Calculated properties

## interstitial O in a stack of amorphous HfO2 and amorphous SiO2 between TiN(001) electrodes with 1.7 more O per nm², 10.5 Å from the electrode's outer plane at interface 1 (with the amorphous HfO2) and 1.7 Å from the boundary between the oxides, in the amorphous HfO2, 8.6×10¹³ per cm²
r2SCAN meta-GGA results
remark: one site in one model; the defect moves or rebonds away from this site; the charge is unsure
formal charge state of the defect at the electrode's E_F: -2 e